crystal	space group	functional	result
Ba3NiGe2O8	P-3m1	r2SCAN+U	formation enthalpy -2.5 eV/atom
Ta6VPd	I4/mmm	r²SCAN	ħω_p 3.86 eV; RMS Fermi velocity 3.57 ×10⁵ m/s; product of electrical resistivity ρ and carrier mean free path λ 13.1 ×10⁻¹⁶ Ω m²; smallest principal plasma frequency 3.17 eV; largest principal plasma frequency 4.17 eV; product of resistivity and electron mean free path along the most favourable axis 11.3 ×10⁻¹⁶ Ω m²